Computed values

SevenNet-0 (machine-learned potential) run on monoclinic Al4Ru6SiGe (C2/m, no. 12), under uniaxial strain of +1% in the [100] direction, other dimensions fixed finished: energy relative to the unstrained cell = 1.097 meV/atom, uniaxial stress, positive in tension = 2.597 GPa
SevenNet-l3i5 (machine-learned potential) run on Y2Pt4PbGa (P-31m) finished: transverse speed of sound in a polycrystal = 1.602 km/s, elastic Debye temperature = 196.9 K
HSE06 run on tetragonal InPd2Np2 (P4/mbm, no. 127) (remark: not the ground state) finished: density of states within about 0.2 eV of the Fermi level = 0.494 states/eV per atom, spin polarisation near the Fermi level = 7.62 %, largest spin moment on one atom = 3.730 μB
DD-r2SCANH run on tetragonal Zn3BeSe4 (I-42m, no. 121) finished: computed band gap = 3.40 eV
r2SCAN run on rhombohedral Al2Ga4PSb5 (R3, no. 146), biaxial ε_∥ = -4.5%, (10-10) plane (remark: doubtful: the gap is so narrow that the bands may be crossed or inverted) finished: computed smallest direct gap = 0.140 eV
HSE06 run on orthorhombic GaNaSTe (Ima2, no. 46), at 4.5 GPa finished: density = 4.731 g/cm³, mean distance to the nearest neighbour = 2.551 Å, mean distance from the Na site to its 4 nearest neighbours = 3.078 Å
PET-OMAD-S (machine-learned potential) run on orthorhombic Ru6W (Immm, no. 71) finished: formation energy = 0.14 eV/atom
PET-OMat-S (machine-learned potential) run on orthorhombic Hg2Cd2MgTe5 (Imm2, no. 44), biaxial ε_∥ = +1.5%, (001) plane finished: volume = 36.6 Å³/atom